## InSbSe3 in Cmc21
r2SCAN+D4 results
atomic volume: 27.0 Å3/atom

## tetragonal Mg₂YZn₃ in P4/mmm
HSE12s results
remark: doubtful
density of states within about 0.2 eV of the Fermi energy: 0.371 states/eV per atom

## LiTlInNbTe4 in I222
PBEsol results
remark: without LO-TO splitting
highest optical phonon frequency at Γ: 294 cm⁻¹

## Ta2RhCo in P4/mmm
PBEsol results
lowest ω_opt(Γ) (< 0 if imaginary): 102.7 cm⁻¹

## rhombohedral BaSrPdGa in R3m
HSE06 results
ΔH_f: -0.58 eV per atom

## LuPd2Ag in P4/mmm
r2SCAN+D3(BJ)-ATM+SOC results
atomic volume: 17.0 Å3/atom

## hexagonal Ta₃V₂CN₄ in P6̄m2
vdW-DF2 results
density of states within about 0.2 eV of the Fermi energy: 0.400 states/eV per atom

## monoclinic SnHfTa₂S₈ in P2/m
r2SCAN+D3(BJ) results
remark: without LO-TO splitting
highest optical phonon frequency at Γ: 359 cm⁻¹

## hexagonal Na₃Ca₃P₂Sb in P6̄2m
AM05 results
remark: doubtful: it includes the strain energy of another functional's geometry
ΔH_f: -0.72 eV per atom

## monoclinic HfZr₅Ga₃O₃ in Cm
r2SCAN results
ΔH_f: -1.54 eV per atom

## trigonal TaSi₄C₅ in P3m1
GFN1-xTB (tight binding) results
atomic volume: 11.8 Å3/atom

## Nb4VC2N3 in P-6m2
PBEsol results
compression modulus: 317 GPa